DFT results

PET-OMat-S (machine-learned potential) gives Mg2Hg3S4Se [I-4m2] (remark: without LO-TO splitting) a highest-frequency Γ mode without LO–TO splitting of 337 cm^-1.